Simulation summary

Task: estimate the HSE06 hybrid DFT result for a neutral Y-on-In antisite in BaYIn2 (P4/mmm) (32-atom cell).
Answer: density of states within about 0.4 eV of the Fermi energy 0.608 states/eV per atom

Task: estimate the r2SCAN meta-GGA result for Ir3B2 (Fdd2).
Answer: cell length a 10.11 Å, cell parameter along the b axis 12.09 Å, c-axis length 3.887 Å, density ρ 16.73 g cm⁻³, mean NN distance 2.130 Å and shortest interatomic contact 2.125 Å

Task: estimate the DFT-LDA result for neutral interstitial yttrium in YPdGa2Al4 (P4/mmm) (32-atom supercell, elemental reference states) (remark: doubtful: it includes the strain energy of another functional's geometry).
Answer: defect formation enthalpy ΔH_f 1.75 eV

Q: What does r²SCAN+SOC give for the neutral copper vacancy in CuPtSb (F-43m) (24-atom supercell, elemental reference states)?
A: The defect formation enthalpy ΔH_f is 0.27 eV.

Q: What does DFT (PBEsol) give for PbAl2ZrO6 (P-3m1) (remark: without LO-TO splitting)?
A: The highest Γ-point phonon frequency is 915 1/cm.

Task: estimate the r2SCAN meta-GGA result for the TaVCrC2(11-20) surface (R3m) (4.5 Å thin film).
Answer: density of states within about 0.2 eV of the Fermi energy 0.585 states/eV per atom

Task: estimate the r²SCAN-L result for AgAl5 (P4/mmm).
Answer: density of states within about 0.4 eV of the Fermi energy 0.366 states/eV per atom

Task: estimate the DFT (PBEsol) result for the (001) surface of Cs2PbCl2Br2 (I4/mmm) (8.9 Å film).
Answer: E_vac − E_VBM 4.94 eV

Q: What does SOGGA give for a neutral nickel antisite on the gallium site (4-fold site) in Y2Ni4Ga3Si (P-4m2) (30-atom supercell, elemental reference states) (remark: doubtful: it includes the strain energy of another functional's geometry)?
A: The defect formation enthalpy ΔH_f is 1.02 eV.

Task: estimate the HSE06 hybrid DFT result for silver incorporated on the cadmium sublattice in MgCd3Zn2O6 (R3) (1/12 substitution).
Answer: calculated maximum gap around the Fermi energy 1.295 eV, calculated energy separation between the highest filled and lowest empty states 1.295 eV, net magnetic moment of the simulation cell (spin only) 1 μB and largest single-site spin moment (m_max) 0.384 μB

Q: What does HSE06 hybrid DFT give for the Ca6ZnGa(100) surface (I4/mmm) (5.2 Å thin film)?
A: The density of states within about 0.2 eV of the Fermi energy is 0.576 states/eV per atom.

Task: estimate the r2SCAN meta-GGA result for a neutral hafnium antisite on the titanium site in Hf3Ti3Ge2Si (P31m) (27-atom supercell, elemental reference states).
Answer: defect formation enthalpy ΔH_f 0.41 eV

Task: estimate the r2SCAN meta-GGA result for neutral carbon in an interstitial position in SrCd2Ge2 (I4/mmm) (25-atom supercell).
Answer: density of states within about 0.4 eV of the Fermi energy 0.311 states/eV per atom

Task: estimate the PBEsol+DMFT result for Ti4CO (I4_1md).
Answer: maximum PM-phase persistent d-shell moment 0.103 μB, largest instantaneous d-shell magnetic moment 1.592 μB and mass enhancement m*/m 1.202

Q: What does DD-r²SCANH give for Ba4Zn2Si4SO13 (P1)?
A: The calculated maximum gap around the Fermi energy is 6.777 eV and the calculated energy separation between the highest filled and lowest empty states is 6.777 eV.

Task: estimate the r²SCAN+D3(BJ) result for a 2D form of Ag2BrCl3 (Pm) (5-layer stack).
Answer: cleavage energy 0.29 J/m²

Q: What does r2SCAN meta-GGA give for the neutral rhodium vacancy in ZrRhAs (P31m) (27-atom supercell)?
A: The mean radial displacement of the defect's first coordination shell (positive outward) is -0.057 Å and the largest atomic shift in the host crystal is 0.105 Å.

Task: estimate the r2SCAN meta-GGA result for the SrAu5Ga(100) surface (I-4m2) (7.1 Å thin film).
Answer: mean NN distance 2.699 Å, film thickness t from the outermost nuclear positions 5.710 Å and shortest interatomic contact 2.638 Å

Q: What does DFT (PBEsol) give for the neutral nickel vacancy in Sc4Pd2NiZn (R-3m) (32-atom supercell, elemental reference states)?
A: The defect formation enthalpy ΔH_f is 1.33 eV.

Q: What does DFT (PBEsol) give for TaNb2CrN2 (P4/nmm) (remark: without LO-TO splitting)?
A: The highest Γ-point phonon frequency is 598 1/cm.

Q: What does HSE06 hybrid DFT give for a (001) film of SrPd5Bi2 (about 12 Å thick (on the ordered crystal's own axes), with Sb for the outermost Bi)?
A: The WF is 4.84 eV.

Q: What does r²SCAN+rVV10 give for the TiAuAl(100) surface (I4mm) (8.8 Å thin film) (remark: doubtful: it includes the strain energy of another functional's geometry)?
A: The surface energy σ is 2.04 J/m².

Task: estimate the DFT (PBEsol) result for the (10-10) surface of Mg3Ir2PdIn3 (P-62m) (6.6 Å film).
Answer: density of states within about 0.2 eV of the Fermi energy 0.488 states/eV per atom

Q: What does PET-MAD-S 1.6 (machine-learned potential) give for PdSn (Pnma)?
A: The formation energy from the elements is -0.50 eV atom⁻¹.